Simulation summary

DFT (PBE) gives Zn$_2$HfSnO$_6$ [R3] a V/N of 11.9 Å³/atom.
PBE+D3 gives KO$_4$Cl [F$\bar{4}$3m] (at 4.5 GPa) a calculated bandgap energy of 5.03 eV. When KO4Cl (Pnma) at ambient pressure is measured, the band gap is 6.0 eV (approximate value).